Ru(0001) surface with a 1/4 ML p(2×2) oxygen adlayer in hcp hollow sites, surface Ru atom (bonded to 9 Ru, and to Cl of the adsorbate; 1.2 Å below the adsorbate-free surface's top heavy atom; one of 2 alike) beside intact adsorbed NbCl5, 0.99 nm⁻² coverage by RPBE ΔSCF on r²SCAN+rVV10 geometries (remark: its lab check passed, but had no case like this) => core-level Ru 3d5/2 binding energy (from the Fermi level, calibrated to one measured line) 279.68 eV, core-level Ru 3d5/2 binding-energy shift (relative to the substrate's own line) -0.32 eV